Compound; Symmetry; System; Theory; Remark; Result
(001)-oriented monoclinic HfO₂ after surface hydroxylation (7.6 × 10¹⁴ OH/cm² in bridging sites); -; "Cl atom (in Cl5Si2; bonded to Si, and to Hf of the surface; accepting an H bond from O) of the adsorbed product of the step O-H* + Si2Cl6 → O-Si(SiCl3)Cl2* + HCl (SiCl3 = trichlorosilyl), coverage = 0.95/nm2"; r2SCAN on r2SCAN+rVV10 geometries; the product may have lower forms; "Bader charge of Cl (ground state) -0.73 e; Bader charge of Cl (with the core hole, counting its charge) -0.02 e; adsorbate's gain of Bader electrons with the core hole (which overstates the charge transfer) 0.19"
nitrogen-doped CdTe (F-43m) with a dopant concentration of 4.5×10²⁰ atoms/cm³ (3.12% of the tellurium replaced); -; ordered doping with neutral centers, lattice parameters constrained to undoped r2SCAN+rVV10 values, excluding spin-orbit coupling; LAK on r2SCAN geometries; the same calculation in HSE06 missed its lab check; "computed change in the band gap (undoped host with as many holes in jellium) 0.007 eV; rise of the absorption edge (undoped host with as many holes in jellium) 0.257 eV; optical effective mass (undoped host with as many holes in jellium) 0.622 m_e; unscreened plasma energy (undoped host with as many holes in jellium) 1.00 eV"
N interface diffusion at the Mo(110) ∥ Ti(0001) CSL interface; -; near-coincidence match 15:14, rotated through 0.4°, Ti layer strained in plane by 1.4% and -0.6%; RPBE; "the same calculation in r2SCAN missed its lab check; an idealized interface; metastable, as the host can rebuild around the defect; a lower structure of the clean boundary exists"; energy of the substitutional N above the most stable state of N there 2.60 eV
GaAs; -; Be-Li pair (Be_Ga–Liᵢ), charge 0, C3v symmetry, atom: the defect's Li, with 1 Be, 3 Ga and 6 As as neighbours; r2SCAN; may depend on the cell's size and k-points; "single-atom (Einstein) wavenumber (stiffest axis, with all other atoms held) 331 cm-1; single-atom (Einstein) wavenumber (middle axis, with all other atoms held) 330 cm-1; single-atom (Einstein) wavenumber (softest axis, with all other atoms held) 330 cm-1"
amorphous InGaZnO₄ generated with a cooling rate of 3 K/ps; -; "Zn atom (neighbours O at 1.96, 2.00, 2.06 and 2.22 Å; H at 1.74 Å; nearest metal In at 2.86 Å; 1.74 Å from the defect) at an O vacancy with one H 2.4 Å away (charge -1; as H on metal; the missing O was bonded to 2 Ga and 1 Zn; the metals nearest to the vacant site are Zn at 1.4 Å, Ga at 1.4 Å, Ga at 2.0 Å, Zn at 3.4 Å and Zn at 3.7 Å)"; r2SCAN; "such values missed their lab check; a learned potential made the glass; it may ionize in a larger cell; metals trap two of the electrons, and in HSE06 such forms are almost never as stable as charge +1"; "quadrupole coupling C_Q of ⁶⁷Zn 31.7 MHz; field-gradient asymmetry η 0.14"
ordered Hf₀.₅Zr₀.₅O₂; Pc, #7; Al-F pair (Al_Zr–F_O), polar orthorhombic phase, Hf and Zr in alternate (001) planes, charge -1, spin 1/2, on the O site with 1 Hf and 2 Zr at a mean 2.11 Å, about C1 symmetry, nucleus: Hf with 7 O at 2.05 to 2.25 Å, 3.44 Å from the atom with the most spin; r2SCAN on HSE06 geometries; "hardly checked against measurements for such a metal; the isotropic part lacks core polarization"; "isotropic ¹⁷⁷Hf hyperfine coupling a 28.0 MHz; axial ¹⁷⁷Hf hyperfine coupling b (A∥ = a + 2b) -0.76 MHz"
cubic Y₂O₃; -; F-Zr pair (F_O–Zr_Y), charge -1, spin 1/2, on the Y site with 6 O at a mean 2.28 Å, about C1 symmetry, nucleus: Zr with 5 O at 2.07 to 2.44 Å, part of the defect, 3.94 Å from the atom with the most spin; DD-PBE0 on HSE06 geometries; not checked against measurements; quadrupole coupling eQVzz/h of ⁹¹Zr -75.8 MHz
Ti₂AlC; P6₃/mmc, #194; Heᵢ diffusion, along the fastest diffusion direction, in the (001) plane; RPBE + harmonic transition-state theory on rescaled r2SCAN geometries and vibrations; not checked against measurements; "log10 of the diffusivity in m²/s (100 °C) -12.2; log10 of the diffusivity in m²/s (400 °C) -9.7; log10 of the diffusivity in m²/s (800 °C) -8.6; activation energy of diffusion (Arrhenius slope at 400 °C) 0.42 eV; log10 of the diffusion prefactor D0 in m²/s (400 °C) -6.6"
bimolecular oxidative-addition reaction between CoH(PF₃)₃(g) and CH₃CH₂I(g) producing CoH(C₂H₅)I(PF₃)₃(g); -; -; transition-state theory with Eckart tunneling on r2SCAN-D4//ωB97X-D3(BJ); "the same calculation in ωB97M-V missed its lab check on rates; may be far slower at low pressure; backside and radical paths weren't searched"; "log10 of the rate constant in cm³ molecule⁻¹ s⁻¹ (100 °C, high-pressure limit) -18.4; log10 of the rate constant in cm³ molecule⁻¹ s⁻¹ (200 °C, high-pressure limit) -17.9; log10 of the rate constant in cm³ molecule⁻¹ s⁻¹ (300 °C, high-pressure limit) -17.5; log10 of the rate constant in cm³ molecule⁻¹ s⁻¹ (400 °C, high-pressure limit) -17.2"
AlH(CH₃)₂Cl adsorbed on Al/Cu-terminated θ-CuAl₂(101); -; -; RPBE//rev-vdW-DF2; "the same calculation in rev-vdW-DF2 missed its lab check; a bond is so stretched that an adsorbate may be little more than its pieces"; formation energy (against Al(s), CH4(g), HCl(g) and H2(g)) -0.18 eV
hydroxylated anatase TiO₂(001) surface with a terminal OH density of 4.7 nm⁻²; -; reaction O-H* + TiBr4 → O-TiBr3* + HBr (first ligand exchange), 1.28 nm² simulation cell; transition-state theory on RPBE//r2SCAN+rVV10; "r2SCAN+rVV10 missed its lab check on barriers; a lower path may exist"; "log10 of the rate of crossing the barrier in s⁻¹ (from the gas at 1 Torr, per free site, 100 °C) -20.8; log10 of the rate of crossing the barrier in s⁻¹ (from the gas at 1 Torr, per free site, 200 °C) -16.4; log10 of the rate of crossing the barrier in s⁻¹ (from the gas at 1 Torr, per free site, 300 °C) -13.5; log10 of the rate of crossing the barrier in s⁻¹ (from the gas at 1 Torr, per free site, 400 °C) -11.4"
surface-fluorinated α-Al₂O₃(0001), 15.3 F nm⁻²; -; "ligand transfer F* + TiCl4 → Cl* + TiFCl3, which hands Cl to a top Al atom (originally bonded to 3 O and 3 F; already with 2 Cl in place of as many F), in-plane supercell area: 1.37 nm2"; RPBE//r2SCAN+rVV10; "not checked against measurements; a surface atom is also pulled from its site"; reaction energy (from the separated reactants to the adsorbed products, before desorption) 0.04 eV
(0001)-oriented SiC (4H polytype) with one OH bonded to each uppermost silicon atom; -; band of the O-H stretch of weakly hydrogen-bonded OH bonded to Si (3 modes per cell) at the reacting site after the step O-H* + HfCl4 → O-HfCl3* + HCl, slab model with a cell area of 1.0 nm²; r2SCAN+rVV10; "an idealized termination; the product may have lower forms"; "harmonic wavenumber (intensity-weighted mean) 3689 cm-1; harmonic wavenumber with D in place of H 2685 cm-1"
H/Si(111) at a coverage of one H on every top-layer Si atom; -; etch step (*Si)GeH2(OH) + H(g) → *Si• + GeH3(OH)(g) (H• breaking the last Ge-Si back bond, from the Ge side), lateral cell size: 1.15 nm²; HSE06-D3(BJ)//r2SCAN+rVV10 with a CCSD(T) cluster correction; "this method missed its lab check on barriers; a lower path may exist; for an etchant aimed at that atom, though a free one may go elsewhere; semilocal DFT tends to lower or remove radicals' barriers"; "activation barrier (from the adsorbed state) 0.27 eV; transition-state energy (relative to the separated reactants) 0.27 eV; reverse barrier (from the adsorbed products) 1.31 eV; overall barrier (largest rise from any state to a later one, desorption included) 0.28 eV"
1L-WS₂ on polar 1L-CuInP₂Se₆; -; (2×2)/(1×1) heterostructure, polar layer lattice-matched by strain and polarized away from the WS₂ on its Cu-free face; optB86b-vdW; "not checked against measurements; sensitive to the choice of valence shells"; "interlayer binding energy 20.14 meV/Å²; interlayer spacing between the facing atomic planes 3.360 Å"
adsorbed AlF₂I on Al-terminated NiAl(100); -; -; rev-vdW-DF2; -; "shortest bond from adsorbate Al to surface Al 2.53 Å; shortest bond from adsorbate F to surface Al 1.85 Å; shortest bond from adsorbate I to surface Al 2.75 Å; longest Al-F bond length within the adsorbate 1.86 Å; Al-I bond length within the adsorbate 2.78 Å"